Cs₂SrPbF₆ in Fm3̄m | r²SCAN | electron effective mass 1.00 m_e